{"compound": "LiCuFe3Se4", "space_group": "P-43m", "method": "HSE06", "calculated band gap [eV]": 2.04}
{"compound": "(CH3Cl)2(Cl2)", "space_group": "P21/c", "method": "HSE06", "calculated band gap [eV]": 4.53}